crystal & symmetry & theory & shear modulus [GPa] & elastic modulus [GPa] \\
\hline
Cs$_{2}$HfO$_{3}$ & Cmcm & r2SCAN+rVV10 & 23 & 60 \\
TiTa2C3 & Immm & DFT (r2SCAN) & 230 & 556 \\
Ni$_{2}$GeTe & P3m1 & DFT (r2SCAN) & 39 & 102 \\
GeSeS & P21/c & r2SCAN+rVV10 & 10 & 26 \\
Ag$_{8}$MgAl$_{7}$O$_{16}$ & R$\bar{3}$m & DFT (r2SCAN) & 60 & 161 \\
K$_{2}$InGaSeS$_{3}$ & C2/c & DFT (r2SCAN) & 14 & 37 \\
ScZr4Ge3 & I4/mcm & DFT (r2SCAN) & 59 & 153 \\
Sc$_{4}$ZrNb$_{3}$Al$_{6}$ & P6mm & DFT (r2SCAN) & 83 & 200 \\
MgHf$_{3}$N & P$\bar{3}$m1 & DFT (r2SCAN) & 51 & 133 \\
Pd$_{13}$Te$_{3}$ & Fd$\bar{3}$m & DFT (r2SCAN) & 25 & 71 \\
Ce$_{6}$UO$_{12}$ & R$\bar{3}$ & DFT (r2SCAN) & 59 & 156 \\
Ca$_{21}$HgSn$_{6}$Te$_{28}$ & R$\bar{3}$ & DFT (r2SCAN) & 24 & 61 \\
delta-strontium metasilicate & - & DFT (r2SCAN) & 39 & 102 \\
Ba2MgH6 & P-3m1 & r2SCAN+rVV10 & 34 & 81 \\
nickelous nitrate & Pa$\bar{3}$ & r2SCAN+U+rVV10 & 18 & 49 \\
AgCdIn$_{2}$V$_{3}$O$_{12}$ & C2/c & DFT (r2SCAN) & 28 & 76 \\
FePd$_{6}$Cu & Fm$\bar{3}$m & DFT (r2SCAN) & 56 & 153 \\
nickel diphosphide & C2/c & DFT (r2SCAN) & 81 & 201 \\
La$_{2}$ThTe$_{5}$ & Pnma & DFT (r2SCAN) & 24 & 62 \\
Sr$_{2}$La$_{2}$SiTe$_{2}$Se & R$\bar{3}$m & r2SCAN+rVV10 & 31 & 76 \\
BaMgTe2 & Pnma & DFT (r2SCAN) & 16 & 40 \\
TiSi$_{5}$N$_{8}$ & P$\bar{6}$ & DFT (r2SCAN) & 111 & 285 \\
Sc$_{2}$Mg$_{3}$Sn$_{3}$ & P6$_{3}$/mcm & DFT (r2SCAN) & 33 & 83 \\
Zn4GaAlAs2Se4 & Pmm2 & DFT (r2SCAN) & 34 & 88 \\
LuO & Fm-3m & DFT (r2SCAN) & 70.6 & 184 \\
Heusler ScCu2In & Fm-3m & DFT (r2SCAN) & 52 & 135 \\
Zn2Al3Sb3Te2 & Cmc21 & r2SCAN+rVV10 & 28 & 73 \\
Co4Zn2N & Cmmm & DFT (r2SCAN) & 91 & 235 \\
Sr$_{20}$Ag$_{17}$Au$_{16}$ & Cm & r2SCAN+rVV10 & 17 & 45 \\
Hf$_{3}$PtSb$_{7}$ & Pnma & DFT (r2SCAN) & 55 & 139 \\
Tm$_{2}$Fe$_{2}$Br & P6$_{3}$/mmc & DFT (r2SCAN) & 32 & 83 \\
Ba$_{2}$As & R$\bar{3}$m & vdW-DF-cx & 5.5 & 14.3 \\